First-principles data

VRh₆Al [P4/mmm], Ni at the Rh position (Ni_{Rh}) (site 2 of 2), 1/24 substitution / PET-OMat-S (machine-learned potential) / substitutional energy: 0.1 eV
W₃MoGe₂Si₆ [C2/m] / optB88-vdW (remark: doubtful: it includes the strain energy of another functional's geometry) / formation energy from the elements: -0.1 eV atom⁻¹
AlInB₄SbAs₅ [Cm] / r2SCAN meta-GGA / formation energy from the elements: 0.1 eV atom⁻¹
orthorhombic PtSi [Pnma], (110) surface, 4.5 Å film / HISS (remark: doubtful: it includes the strain energy of another functional's geometry) / surface energy per unit area: 1.7 J m-2
LuNiAl₂ (001) [Cmcm], 6.8 Å thick layer / r2SCAN+rVV10 / surface energy per unit area: 2.1 J m-2
Ti2WAl [P4/mmm] / DFT-LDA (remark: doubtful: it includes the strain energy of another functional's geometry) / formation energy from the elements: -0.3 eV atom⁻¹
TiTaMo4 [Cmmm], neutral Mo vacancy (site 2 of 2), 36-atom cell, from the pure elements / r2SCAN meta-GGA / formation enthalpy: 3.8 eV
SrCaCd₂P₃ [Cm] / PET-OMAD-S (machine-learned potential) / formation energy from the elements: -0.7 eV atom⁻¹